| formula | symmetry | case | theory | remark | result |
|---|---|---|---|---|---|
| electron-induced dipolar dissociation of gaseous ZnH(OH) into H⁻ and Zn(OH)⁺ | - | - | ωB97M-V//ωB97X-D3(BJ) | not checked against measurements | minimum energy thermochemically required for the reaction at 0 K 11.38 eV |
| gas-phase ion-pair formation e⁻ + tfac → CH3C(O)CHCCF3⁺ (as loosely held pieces) + O⁻ + e⁻ | - | parent molecule: the neutral radical of the trifluoroacetylacetonato ligand | PBE0-D3(BJ)//ωB97X-D3(BJ) | not checked against measurements | minimum energy thermochemically required for the reaction at 0 K 12.00 eV |
| amorphous oxide with a metal composition of In:Ga:Zn = 1:1:4 | - | O atom (bonded to 1 In and 3 Zn; 3.40 Å from the defect) at interstitial H (charge +1; as a hydroxyl; nearest metals Zn at 2.4 Å, Ga at 2.5 Å, Zn at 2.7 Å, Zn at 2.7 Å and Zn at 2.7 Å) | HSE06 on r²SCAN geometries | such values missed their lab check; a learned potential made the glass; includes a lasting rearrangement of the glass | C_Q(¹⁷O) 3.55 MHz |
| Σ29 (423)[11-2] symmetric tilt grain boundary in diamond-cubic Ge | - | - | DFT (r2SCAN) | from thin grains and few k-points, so it can be tenths of an eV off; a lower structure may exist; may depend on the cell's size | E_HOMO − E_VBM,bulk -0.14 eV; lowest unoccupied level relative to the bulk CBM -0.26 eV |
| amorphous In-Ga-Zn oxide (In:Ga:Zn = 1:2:1) | - | O atom (neighbours Ga at 1.82 Å (which has 3 O), Zn at 1.93 Å (4 O), In at 2.08 Å (5 O); 2.62 Å from the defect) at an O vacancy holding one H (charge +1; as H on metal; the missing O was bonded to 1 In and 2 Ga; nearest metals Ga at 1.8 Å, In at 1.9 Å, Ga at 2.2 Å, Ga at 3.6 Å and Ga at 3.7 Å) | DFT (r2SCAN) | such values missed their lab check; a learned potential made the glass; includes a lasting rearrangement of the glass | C_Q(¹⁷O) 6.00 MHz; asymmetry parameter of the nuclear quadrupole interaction 0.77 |
| Cl interstitial in amorphous InGaZnO4 (cooling rate 3 K/ps) | - | at a site where it rests at charge -1 as a chloride ion, with Cl bonded to Zn at 2.33 Å, Ga at 2.35 Å, Fermi level at the conduction band minimum, against ½Cl2 | HISS | a learned potential made the glass; not checked against measurements; one site in one model | ΔE_f (charge -1) -0.90 eV |
| gas-phase reaction Al(CH3CH(CH2)CH3)F2 → AlHF2 + CH3C(CH2)CH3 | - | - | ωB97M-V//PBE0-D3(BJ) | not checked against measurements | enthalpy of reaction at 298 K 112.5 kJ/mol |
| gaseous TiCl3(SMe) | - | name: trichloro(methanethiolato)titanium | binary-encounter-Bethe (BEB) theory on Hartree-Fock orbitals with an ωB97M-V threshold | not checked against measurements; Hartree-Fock's electronic state may differ from DFT's | maximum total electron-impact ionization cross section 17.8 Å²; position of the maximum in the electron ionisation cross-section 72 eV |
| reaction Si(SiH3)F2(g) + e⁻ → SiF2(g) + SiH3⁻(g) | - | - | PBE0-D3(BJ)//ωB97X-D3(BJ) | not checked against measurements | minimum energy thermochemically required for the reaction at 0 K 0.05 eV |
| HfZrO4 | Pc | Cu on Hf's site, net spin 1 μB at charge -2 and 0 μB at charge -3 | DFT (r2SCAN) | the host also self-traps holes; such energies were too low in their lab check | vertical PL energy, valence band hole captured by the defect at q = -3 1.66 eV; E_opt (vertical), hole photoionization to the valence band from charge -2 3.99 eV |
| gas-phase reaction SnCl(NMe2)3 → SnCl(NMe2)2 + NMe2 | - | - | a collision-limit estimate on ωB97M(2)//PBE0-D3(BJ) | not checked against measurements | upper-limit estimate of log10(k_∞ / s⁻¹) at T = 200 °C -6.0; upper-limit estimate of log10(k_∞ / s⁻¹) at T = 300 °C -1.3; upper-limit estimate of log10(k_∞ / s⁻¹) at T = 400 °C 2.0 |
| NaCl-type GaN with 33.3% Ca and 16.7% Ta substitution on the cation sublattice | - | stress-free, one quasi-random Ga24Ca16Ta8N48 cell | DFT-LDA | the same calculation in r2SCAN+rVV10 missed its lab check | E − E_wz 76.2 meV per formula unit |
| monoclinic HfO2(010) between TiN(001) electrodes | - | Ti atom (bonded to 6 N at 1.90 to 2.33 Å; bonded to the added N; in the electrode's outer plane) at N on O's site (2.1 Å into the monoclinic HfO2(010) from the electrode's outer plane) in a stack | PBEsol ΔSCF on r²SCAN geometries | atoms' shifts narrowly missed their lab check; one small model of the interface; the stack has a lower, rebuilt form; includes a wider rearrangement of the stack; atoms move off their sites | binding energy of the titanium 2p3/2 core level from the Fermi energy, calibrated using one experimental line 455.94 eV; shift in the titanium 2p binding energy from its average in the interior of the electrode in the structure without the defect 0.42 eV; titanium 2p chemical shift excluding final-state screening, referred to the average photoemission line inside the electrode when the defect is not present 0.19 eV; Ti 2p BE shift due to core-hole screening, relative to the mean line inside the electrode with the defect absent 0.23 eV |
| gas-phase H + WO2Cl2 abstraction product complex before dissociation into WO2Cl and HCl | - | doublet | PW6B95-D3(BJ)//ωB97X-D3(BJ) | not checked against measurements; strong spin-orbit coupling is left out | relative enthalpy at 298 K (vs. separated reactants) -14.3 kJ/mol |
| silicon (100) surface, 2×1 dimer reconstruction, with one hydrogen atom on each dimer atom | - | reaction Si-H* + AsH3 → Si-AsH2* + H2, 1.18 nm² cell | r²SCAN+rVV10 | - | H-H separation at the saddle point (bond formed in the reaction) 0.99 Å; d_TS(As–Si) of the bond formed in the reaction 2.82 Å; Si–H separation at the saddle point for the bond that breaks 1.79 Å; As–H separation at the saddle point for the bond that breaks 1.78 Å; lower bound on the imaginary frequency of the transition state 1072 cm^-1 |
| reaction Al(C2H5)(acac)* → Al(C2H5)* + acac* on Al-terminated θ-CuAl2(001) | - | acac: acetylacetonate | harmonic transition-state theory on RPBE//rev-vdW-DF2 | DFT didn't follow the whole path | log10(k_f/s⁻¹) at 200 °C 3.0; log10(k_f/s⁻¹) at 300 °C 4.7; log10(k_f/s⁻¹) at 400 °C 5.8 |
| Ru | Fm-3m | in tension along [111], other stresses relaxed | DFT (r2SCAN) | past the first instability in r2SCAN | spacing of the Ru-Ru neighbours stretched most by the load at 5% strain in tension 2.759 Å; spacing of the Ru-Ru neighbours stretched most by the load at 7.5% strain in tension 2.802 Å; spacing of the Ru-Ru neighbours stretched most by the load at 10% strain in tension 2.846 Å; spacing of the Ru-Ru neighbours stretched most by the load at 12.5% strain in tension 2.889 Å; spacing of the Ru-Ru neighbours stretched most by the load at 15% strain in tension 2.934 Å; spacing of the Ru-Ru neighbours stretched most by the load at 17.5% strain in tension 2.978 Å |
| beta-N4Si3 | P6_3/m | C_Si, charge -2, C relaxed off the site, no free-carrier scattering, 1e20 defects/cm³, averaged over directions | PBEsol (partly with r²SCAN force constants) + T-matrix and Boltzmann transport | the same calculation in r2SCAN missed its lab check on dopants that give free carriers; the defect's scattering is probably a little low; this method makes the pure crystal's conductivity far too high; a defect's relative effect may be much too large | κ_L reduction at 300 K 44 % |
| V_O + H + F near the a-SiO2/a-InGaZnO4 interface (model 2) | - | 6.6 Å into the amorphous InGaZnO4 from interface 1 | hybrid DFT (HSE06) | one site in one model; one charge is only metastable; the glass itself may hold the carrier; this method missed its lab check | Fermi level above the amorphous InGaZnO4 VBM at which charge states +2 and 0 have equal formation energy 2.92 eV |
| one Pd atom on free-standing monolayer 1H-TaS2 with O in place of one S of the upper face | - | - | rev-vdW-DF2 | the same calculation in r2SCAN+rVV10 missed its lab check | maximum binding energy over all sites, relative to the free atom (positive = bound) 3.12 eV; penetration transition-state energy vs. free atom -0.33 eV; energy at the most stable site relative to bulk Pd 0.90 eV; E_TS for penetration vs. bulk Pd 3.70 eV; energy at the global minimum site vs. adatom on the pristine sheet 0.01 eV; energy of the penetration transition state referenced to the adatom on the pristine sheet 2.81 eV |
| the reaction SiH3Br* → SiH2Br* + H* on Si-terminated Mo3Si(110) | - | - | RPBE//rev-vdW-DF2 | it probably has a faster way to split; the top lies below the separated reactants or products | forward barrier E_a,fwd, referenced to the adsorbed reactant 0.16 eV; apparent activation energy relative to the gas-phase reactant -0.77 eV |
| bare NiSi(010), in the setting Pnma, whose b is the shortest axis | - | Cl atom (in Cl4Si2; bonded to Si; one of 2 alike) of reacted Si2Cl6 (split into Cl4Si2 (on Ni and Si) and 2 × Cl (on Si)), coverage 0.89 per nm² | PBEsol ΔSCF on r²SCAN+rVV10 geometries | not checked against measurements; the thin slab distorts; the surface is metastable, as it has a lower form; other products may be lower | Cl 2p3/2 binding energy shift relative to Cl bonded to Si in gas-phase Si2Cl6 (work function of the adsorbate-free surface added) -2.77 eV |
| initially bare TiN(100), then modified (N replaced by 2 O: 2.8 per nm²) | - | recoil ejection of TiO from the surface, kick along the outward normal to the group TiO as a whole, which has 3 Ti-N and 2 Ti-O bonds to the surface and whose Ti lies 1.64 Å below the highest atom, 0.71 nm² cell at 0 K, one trajectory after a recoil of 6.981 eV | r²SCAN molecular dynamics | - | increase in potential energy at t = 13.03 fs 1.03 eV; increase in potential energy at t = 24.05 fs 2.37 eV; increase in potential energy at t = 40.03 fs 3.90 eV; increase in potential energy at t = 59.68 fs 5.02 eV; increase in potential energy at t = 84.94 fs 5.74 eV; increase in potential energy at t = 115.82 fs 5.97 eV |
| gas-phase ion-pair process e⁻ + HfCl3(NCO) → HfCl3⁺ + NCO⁻ + e⁻ | - | - | B2GP-PLYP-D3(BJ)//ωB97X-D3(BJ) | not checked against measurements | minimum energy thermochemically required for the reaction at 0 K 9.78 eV |
| Sc:AlN (layered hexagonal, held planar, 50 cat.% Sc, full dopant columns along [0001]) | - | stress-free, Al24Sc24N48 cell | DFT (r2SCAN) | - | lattice parameter a 3.492 Å; lattice parameter c 4.386 Å |
| amorphous oxide with a metal composition of In:Ga:Zn = 2:3:1 | - | O atom (bonded to 2 In and 2 Ga; 3.99 Å from the defect) at an O vacancy (charge 0; the missing O was bonded to 2 In and 1 Ga; nearest metals In at 2.2 Å, In at 2.3 Å, Ga at 2.9 Å, In at 3.0 Å and Zn at 3.4 Å) | HSE06 on r²SCAN geometries | such values missed their lab check; a learned potential made the glass; it may ionize in a larger cell | C_Q(¹⁷O) 2.55 MHz |
| elementary step CH3I* → CH3* + I* on β-Mo2N(001) (Mo/N termination) | - | - | rev-vdW-DF2 | - | C-I separation at the saddle point for the dissociating bond 2.62 Å; rigid-slab imaginary frequency at the first-order saddle point, given as a positive number 156 cm^-1; net Bader charge of the adsorbate at the transition state -0.37 e; E_ZPE(TS) − E_ZPE(IS) -0.06 eV |
| Sn(OH)3–OSn(OH)3 + H3O⁺(aq) (Sn–O acid hydrolysis, SnO2 cluster model) | - | 3 further explicit waters, etchant at 1 mol/L, hydrolysis | ωB97M-V/SMD//B3LYP-D4 | this method missed its lab check; includes the metal's uptake of water; the metal may hold too few waters; forms with a further bridge, which can be much lower, were left out | ΔG_RC relative to isolated reactants (T = 25 °C) -78.5 kJ/mol; ΔG_TS relative to the free reactants for Sn–O bond scission at 25 °C -29.8 kJ/mol; free energy of the product complex with respect to the isolated reactants at 25 °C -64.5 kJ/mol |
| the gas-phase reaction Ru(EtCp)(dmpd) + Si(NH2)4 → Ru(NHSi(NH2)3)(EtCp) + Hdmpd | - | second reactant: a molecular model of an amino group; surface modeled: silicon nitride; Hdmpd: 2,4-dimethyl-1,3-pentadiene, dmpd: 2,4-dimethylpentadienyl | transition-state theory with Eckart tunneling on PW6B95-D3(BJ)//ωB97X-D3(BJ) | not checked against measurements | decadic logarithm of the reaction rate constant in cm³ per molecule per second at 100 °C in the high-pressure limit -30.2; decadic logarithm of the reaction rate constant in cm³ per molecule per second at 200 °C in the high-pressure limit -27.2; decadic logarithm of the reaction rate constant in cm³ per molecule per second at 300 °C in the high-pressure limit -25.2; decadic logarithm of the reaction rate constant in cm³ per molecule per second at 400 °C in the high-pressure limit -23.8 |
| aqueous complexation reaction [Ga(H2O)6]³⁺ + H2NSO3⁻ = [Ga(H2NSO3)(H2O)5]²⁺ + H2O | - | ligand, in any protonation state: sulfamate | ωB97M-V/C-PCM//B3LYP-D4 with no outer waters | the same calculation in ωB97M-V/SMD missed its lab check | log10 K_assoc at T = 25 °C 11.8 |
| wurtzite ZnO containing 33.3 at.% beryllium relative to total cations | - | stress-free, one quasi-random Zn32Be16O48 cell | hybrid DFT (HSE06) | this method missed its lab check | calculated band gap (counting any defect levels) 3.65 eV |
| vitreous Si2N2O | - | reaction Si-O + NH3 → Si-NH2 + H-O of one molecule with one Si-O bond, at one 1.64 Å bond picked as typical, with the attacked Si bonded to 1 O and 3 N, and the leaving O to 2 Si at an angle of 114° to the bond | transition-state theory on r²SCAN+rVV10 | not checked against measurements; a learned potential made the glass; other bonds change too; may be several orders of magnitude too high; the attacked bond doesn't fully break; no tunnelling or back reaction | log10 of the reaction rate per bond in s⁻¹ at 25 °C, in equilibrium with the gas at 1 bar -43.6 |